Formula	Space group	Case	Theory	Result
Bi₃SbTe₆	R3̄m, #166	manganese interstitial defect, ordered alloy	r2SCAN+rVV10	nearest-neighbour Mn–Te distance, charge state +2 2.87 Å
ZnTe	-	manganese-for-zinc substitution	r2SCAN+rVV10	nearest-neighbour Mn–Te distance, charge state 0 2.70 Å; manganese displacement from the lattice site in the 0 charge state 0.03 Å